Compound	Case	Functional	Remark	Result
CCHCHCHCC* → CCCHCHCC* + H* on Al/Ni-terminated NiAl(110)	-	harmonic transition-state theory on optB88-vdW//rev-vdW-DF2	the same calculation in rev-vdW-DF2 missed its lab check on barriers	log10 of the forward rate constant in s⁻¹ at 200 °C 2.9; log10 of the forward rate constant in s⁻¹ at 300 °C 4.7; log10 of the forward rate constant in s⁻¹ at 400 °C 6.0; log10 of the reverse rate coefficient in s⁻¹ per surface site at 300 °C, for unit coverages of the reacting species 5.1
reaction Al(N(CH3)2)2(Cp)* → Al(N(CH3)2)(Cp)* + N(CH3)2* on Al-terminated θ-CuAl2(001)	-	harmonic transition-state theory on RPBE//rev-vdW-DF2	-	log10 of the forward rate constant in s⁻¹ at 200 °C 7.4; log10 of the forward rate constant in s⁻¹ at 300 °C 8.5; log10 of the forward rate constant in s⁻¹ at 400 °C 9.3; log10 of the reverse rate coefficient in s⁻¹ per surface site at 300 °C, for unit coverages of the reacting species 6.1; log10 of the reactive sticking probability at 300 °C -4.0
surface reaction OCH(O)NCHO_ads → NCHO_ads + HCOO_ads over Cu(111)	-	harmonic transition-state theory on RPBE//rev-vdW-DF2	-	log10 of the forward rate constant in s⁻¹ at 200 °C 9.6; log10 of the forward rate constant in s⁻¹ at 300 °C 10.3; log10 of the forward rate constant in s⁻¹ at 400 °C 10.8; log10 of the reverse rate coefficient in s⁻¹ per surface site at 300 °C, for unit coverages of the reacting species 2.1
the reaction CH3C(CH3)O* → CH3CCH3* + O* on W(110)	-	harmonic transition-state theory on rev-vdW-DF2	this method missed its lab check on barriers	log10 of the forward rate constant in s⁻¹ at 200 °C 11.4; log10 of the forward rate constant in s⁻¹ at 300 °C 11.7; log10 of the forward rate constant in s⁻¹ at 400 °C 12.0; log10 of the reverse rate coefficient in s⁻¹ per surface site at 300 °C, for unit coverages of the reacting species 0.1; log10 of the reactive sticking probability at 300 °C 0.0
SiBrCl(a) → SiCl(a) + Br(a) step on the C49-TiSi₂(021) slab terminated by Si (bulk cell with a < c < b)	-	harmonic transition-state theory on optB88-vdW//rev-vdW-DF2	the same calculation in rev-vdW-DF2 missed its lab check on barriers; the surface itself rearranges; no saddle, as the path falls straight to the products	log10 of the forward rate constant in s⁻¹ at 200 °C 11.5; log10 of the forward rate constant in s⁻¹ at 300 °C 11.6; log10 of the forward rate constant in s⁻¹ at 400 °C 11.8; log10 of the reverse rate coefficient in s⁻¹ per surface site at 300 °C, for unit coverages of the reacting species 5.7
surface reaction Mo(C₂H₅)Cl₃_ads → Mo(C₂H₄)Cl₃_ads + H_ads on single-crystal Mo(110)	-	harmonic transition-state theory on RPBE//rev-vdW-DF2	a bond is so stretched that an adsorbate may be little more than its pieces	log10 of the forward rate constant in s⁻¹ at 200 °C 5.5; log10 of the forward rate constant in s⁻¹ at 300 °C 6.8; log10 of the forward rate constant in s⁻¹ at 400 °C 7.7
Br loss from SiBr₂* to give SiBr* and Br* on the Si-terminated (101̄1) facet of hexagonal-phase MoSi₂	-	harmonic transition-state theory on optB88-vdW//rev-vdW-DF2	the same calculation in rev-vdW-DF2 missed its lab check on barriers	log10 of the forward rate constant in s⁻¹ at 200 °C 9.6; log10 of the forward rate constant in s⁻¹ at 300 °C 10.1; log10 of the forward rate constant in s⁻¹ at 400 °C 10.4; log10 of the reactive sticking probability at 300 °C 0.0
CH₂C* + O* → CHC* + OH* on Ni(111)	-	harmonic transition-state theory on RPBE//rev-vdW-DF2	-	base-10 logarithm of the per-site forward rate constant in s⁻¹ at 200 °C and unit coverages -0.7; base-10 logarithm of the per-site forward rate constant in s⁻¹ at 300 °C and unit coverages 1.8; base-10 logarithm of the per-site forward rate constant in s⁻¹ at 400 °C and unit coverages 3.5; log10 of the reverse rate coefficient in s⁻¹ per surface site at 300 °C, for unit coverages of the reacting species 4.3
reaction Ta(N(CH3)2)* → Ta* + N(CH3)2* on N-terminated ε-TaN(10-11)	-	harmonic transition-state theory on r2SCAN+rVV10//rev-vdW-DF2	the same calculation in rev-vdW-DF2 missed its lab check on barriers	log10 of the forward rate constant in s⁻¹ at 200 °C 0.0; log10 of the forward rate constant in s⁻¹ at 300 °C 2.0; log10 of the forward rate constant in s⁻¹ at 400 °C 3.5; log10 of the reverse rate coefficient in s⁻¹ per surface site at 300 °C, for unit coverages of the reacting species 6.9
reaction H₂O* + I* → HI* + OH* on Al-terminated Al₃Ti(110)	-	harmonic transition-state theory on rev-vdW-DF2	this method missed its lab check on barriers; a lower minimum lies just before the saddle	base-10 logarithm of the per-site forward rate constant in s⁻¹ at 200 °C and unit coverages 6.9; base-10 logarithm of the per-site forward rate constant in s⁻¹ at 300 °C and unit coverages 7.7; base-10 logarithm of the per-site forward rate constant in s⁻¹ at 400 °C and unit coverages 8.3
the reaction CH3C* → CH3* + C* on Pt(111)	-	harmonic transition-state theory on RPBE//rev-vdW-DF2	-	log10 of the forward rate constant in s⁻¹ at 200 °C -7.7; log10 of the forward rate constant in s⁻¹ at 300 °C -4.0; log10 of the forward rate constant in s⁻¹ at 400 °C -1.4; log10 of the reverse rate coefficient in s⁻¹ per surface site at 300 °C, for unit coverages of the reacting species 4.0
N–O bond cleavage in adsorbed NO, leaving N* and O*, on CoAl(110) with mixed Al/Co termination	-	harmonic transition-state theory on RPBE//rev-vdW-DF2	-	log10 of the forward rate constant in s⁻¹ at 200 °C 6.5; log10 of the forward rate constant in s⁻¹ at 300 °C 7.6; log10 of the forward rate constant in s⁻¹ at 400 °C 8.3; log10 of the reverse rate coefficient in s⁻¹ per surface site at 300 °C, for unit coverages of the reacting species -6.9
CCHCH₂CCCH₂CH₂CHO* + O* → CCHCH₂CCCH₂CH₂CO* + OH* on Ru(0001)	-	harmonic transition-state theory on RPBE//rev-vdW-DF2	a lower path, on which other bonds change too, may exist	base-10 logarithm of the per-site forward rate constant in s⁻¹ at 200 °C and unit coverages -2.2; base-10 logarithm of the per-site forward rate constant in s⁻¹ at 300 °C and unit coverages 0.5; base-10 logarithm of the per-site forward rate constant in s⁻¹ at 400 °C and unit coverages 2.4; log10 of the reverse rate coefficient in s⁻¹ per surface site at 300 °C, for unit coverages of the reacting species 0.3
surface reaction cyclo[C(CHCH₃)CHCHCHCH](ads) → cyclo[C(CHCH₂)CHCHCHCH](ads) + H(ads) on IrSi(011) (Si termination, b < a < c setting)	-	harmonic transition-state theory on r2SCAN+rVV10//rev-vdW-DF2	the same calculation in rev-vdW-DF2 missed its lab check on barriers	log10 of the forward rate constant in s⁻¹ at 200 °C 1.4; log10 of the forward rate constant in s⁻¹ at 300 °C 3.4; log10 of the forward rate constant in s⁻¹ at 400 °C 4.8; log10 of the reverse rate coefficient in s⁻¹ per surface site at 300 °C, for unit coverages of the reacting species 4.5; log10 of the reactive sticking probability at 300 °C 0.0
reaction cyclo[C(CH2CH3)CH2CH2CHCH]* → EtCpH* + H* on Ni/Si-terminated NiSi(010) (axes b < a < c)	EtCpH: 1-ethylcyclopentadiene	harmonic transition-state theory on RPBE//rev-vdW-DF2	-	log10 of the forward rate constant in s⁻¹ at 200 °C 6.7; log10 of the forward rate constant in s⁻¹ at 300 °C 7.8; log10 of the forward rate constant in s⁻¹ at 400 °C 8.6; log10 of the reverse rate coefficient in s⁻¹ per surface site at 300 °C, for unit coverages of the reacting species 2.9
the reaction AlHI* → AlI* + H* on Al-terminated Al3Ta(110)	-	harmonic transition-state theory on RPBE//rev-vdW-DF2	-	log10 of the forward rate constant in s⁻¹ at 200 °C 6.5; log10 of the forward rate constant in s⁻¹ at 300 °C 7.7; log10 of the forward rate constant in s⁻¹ at 400 °C 8.6